At the r2SCAN with HSE06 band edges level, a phosphorus substitutional on silicon (PSi) in Ag<sub>2</sub>ZnSiSe<sub>4</sub> in I-4, tetragonal shows a zero-phonon line for hole capture in charge state 0 of 1.42 eV, a relaxation energy for hole capture in charge state 0 of 0.38 eV, an avg. phonon energy (h⁺ capture at q = 0) of 21 meV, a S (Huang–Rhys, lower bound) for h⁺ capture at q = 0 of 17.8, a classical barrier ΔE<sub>b</sub> for non-radiative hole capture in the 0 charge state of 0.71 eV and a vertical emission energy for radiative hole capture by the 0 state of 1.04 eV.
According to HSE06, a selenium substitutional on phosphorus (SeP) in Au<sub>3</sub>SnP<sub>7</sub> in P2<sub>1</sub>/m, monoclinic (4f site at (0.28, 0.09, 0.2)) has a donor level (+1/0) above E<sub>v</sub> of 0.46 eV and a donor level (+1/0) below E<sub>c</sub> of 0.01 eV.
According to r2SCAN, the (101) surface of Mn3Al5 in I4/mmm (ending in half a plane of Al over Al and Mn) has a scalar surface stress ½ Tr f (positive if tensile) of 1.6 N/m.
At the DD-RSH-CAM level, a vacant phosphorus site (VP) in Sr<sub>3</sub>Al<sub>2</sub>P<sub>4</sub> in C2/c, monoclinic (8f site at (0.16, 0.08, 0.58)) shows a triple donor level (+3/+2) above E<sub>v</sub> of 0.40 eV, a triple donor level (+3/+2) below E<sub>c</sub> of 1.78 eV, a double donor level (+2/+1) above E<sub>v</sub> of 0.57 eV, a double donor level (+2/+1) below E<sub>c</sub> of 1.61 eV, a donor level (+1/0) above E<sub>v</sub> of 1.60 eV and a donor level (+1/0) below E<sub>c</sub> of 0.57 eV.